Calculations on orthorhombic Ge1 Ni1 Pd1 Si1 (space group Pmc2₁, orthorhombic) with RPBE yield an average DOS within approximately ±0.2 eV of the Fermi level of 0.246 states/eV per atom.